We ran optB88-vdW//rev-vdW-DF2 on the reaction NbBr5* + H* → NbBr4* + HBr* on Si-terminated NbSi2(10-12) (remark: this method puts whole depositions too far uphill) and found that its energy of reaction with all species adsorbed separately is 0.80 eV.

We ran RPBE//r2SCAN+rVV10 on the etch step (*Ge)(*Si)SiCl2 + H(g) → (*Ge)SiHCl2 + *Si• (H• breaking the Si-Si back bond; once the site has reacted with 1 Cl2) on Si0.5Ge0.5(100)-(2×1), with one Cl on each dimer atom (1.22 nm² cell) (remark: not checked against measurements; includes the strain of a crowded layer; one random arrangement of the alloy) and found that its reaction energy ΔE = E(product) − E(separated reactants), most favorable site found is -1.86 eV.

We ran optB88-vdW//r2SCAN+rVV10 on the reaction HfCpCl3 → Hf(C5H5)Cl2* + Cl* (HfCpCl3 = trichloro(cyclopentadienyl)hafnium) at a full inhibitor layer of acetylacetone (enol) (bound by Hacac → C5H7O2* + ½ H2; 2.7 per nm²) on clean W(110) (1.48 nm² supercell) (remark: not checked against measurements) and found that its reaction energy from the separated reactants to the adsorbed products is 1.08 eV.

When CHCHCCO(a) → CHCHC(a) + CO(a) on the ruthenium (10-15) surface is calculated with RPBE//rev-vdW-DF2 (remark: not checked against measurements), the energy of reaction with all species adsorbed separately is -1.07 eV.